Computed values

wurtzite ZnSe, +1.2% biaxial strain in the (10-10) plane by PET-OMAD-S (machine-learned potential) → E_strain 2.241 meV/atom, mean in-plane stress (negative in compression) 1.316 GPa
Ta4VC5 (space group I4/mmm), +3% uniaxial strain along [100], other dimensions held by PET-OMAD-S (machine-learned potential) → E_strain 14.37 meV/atom, uniaxial tensile stress (negative in compression) 14.24 GPa
Li2SrNb2O7 (space group Cmcm), -1.5% uniaxial strain along [010], other dimensions held by GGA-PBEsol → E_strain 2.762 meV/atom, uniaxial tensile stress (negative in compression) -4.591 GPa
Co5 Pd1 (space group Amm2), +1.5% biaxial strain in the (001) plane by MEAM (force field) → E_strain 6.358 meV/atom, mean in-plane stress (negative in compression) 5.570 GPa
In1 N3 Sc1 Y1 (space group I4mm), -3% biaxial strain in the (100) plane by GGA-PBEsol → E_strain 28.96 meV/atom, mean in-plane stress (negative in compression) -12.54 GPa
ZrTiO4 (space group P2/c), +1% biaxial strain in the (010) plane by GGA-PBEsol → E_strain 1.293 meV/atom, mean in-plane stress (negative in compression) 1.829 GPa
Sb2 Sn1 Te4, 2D slab, +1.5% biaxial strain in its plane by PET-MAD-S 1.6 (machine-learned potential) → E_strain 2.517 meV/atom, mean in-plane 2D stress (positive = tensile) 1.126 N/m
L10 NiFe (space group P4/mmm), +1% biaxial strain in the (001) plane, other dimensions held by EAM (force field) → E_strain 1.971 meV/atom, mean in-plane stress (negative in compression) 2.756 GPa
ScInN2 (space group R-3m), -3.6% biaxial strain in the (0001) plane by optB88-vdW → E_strain 45.67 meV/atom, mean in-plane stress (negative in compression) -17.41 GPa
Cu1 N2 Rb1 Sc1 (space group P-4m2), +3% uniaxial strain along [100] by SevenNet-l3i5 (machine-learned potential) → E_strain 3.899 meV/atom, uniaxial tensile stress (negative in compression) 2.169 GPa
SnSiO4 (space group P21/c), +1% uniaxial strain along [100] by rigid-ion Morse (force field) → E_strain 1.039 meV/atom, uniaxial tensile stress (negative in compression) 3.303 GPa
Ge4 Si1 Sn1 (space group Imm2), +2% biaxial strain in the (001) plane by GGA-PBEsol (remark: doubtful) → E_strain 6.273 meV/atom